DFT results

formula; case; method; remark; result
In solute at the Σ5(310)[001] STGB in fcc Cu; area per solute atom of 0.81 nm²; r²SCAN; only its sign was checked against measurements; "Rice-Wang ΔW_sep per solute, no solute migration to a better surface site after cleavage (< 0 embrittling) -0.14 eV; change in ideal work of separation per area, solute remaining where cleavage leaves it -0.03 J m-2"
Mo (bcc) grain boundary (Σ3, twist, (110) plane) with Ru solute; area per solute atom of 0.84 nm²; r²SCAN; only its sign was checked against measurements; "change in ideal work of separation per segregant atom, Rice-Wang thermodynamic model, segregant at its most favourable site on either fracture surface (negative if embrittling) -0.19 eV; ΔW_sep (solute at its lowest-energy fracture-surface site) -0.04 J m-2"
P segregated at the Σ3 (111)[1-10] symmetric tilt grain boundary in fcc Ir; area per solute atom of 0.77 nm²; RPBE; only its sign in r2SCAN was checked against measurements; change in ideal work of separation per segregant atom, Rice-Wang thermodynamic model, segregant at its most favourable site on either fracture surface (negative if embrittling) -3.12 eV
Mg at the Σ7 (21-30)[0001] symmetric tilt grain boundary in hcp Ru; one solute atom per 0.61 nm²; RPBE; "only its sign in r2SCAN was checked against measurements; the host has moments that may be an artifact"; change in ideal work of separation per segregant atom, Rice-Wang thermodynamic model, segregant at its most favourable site on either fracture surface (negative if embrittling) -0.63 eV
Ni at the Σ5 (310)[001] symmetric tilt grain boundary in fcc Rh; one solute atom per 0.91 nm²; RPBE; only its sign in r2SCAN was checked against measurements; Rice-Wang ΔW_sep per solute, no solute migration to a better surface site after cleavage (< 0 embrittling) 0.12 eV
interstitial F segregated to the (112)[1-10] STGB of C11b-structured MoSi2; area per solute atom of 0.82 nm²; r²SCAN; not checked against measurements; "change in ideal work of separation per segregant atom, Rice-Wang thermodynamic model, segregant at its most favourable site on either fracture surface (negative if embrittling) -2.91 eV; ΔW_sep (solute at its lowest-energy fracture-surface site) -0.57 J m-2; energy to transfer the solute from an interstitial site in bulk MoSi2 to its most stable site on either fracture surface -6.16 eV"